First-principles data

Ti3MoAl8 (space group Amm2), -1.5% [100] uniaxial strain by GGA-PBEsol => density of states within about 0.4 eV of the Fermi level 0.559 states/eV per atom, energy relative to the unstrained cell 1.935 meV/atom, uniaxial stress, positive in tension -2.424 GPa
Ti3TaSi8 (space group C222) by r2SCAN meta-GGA => density of states within about 0.4 eV of the Fermi level 0.257 states/eV per atom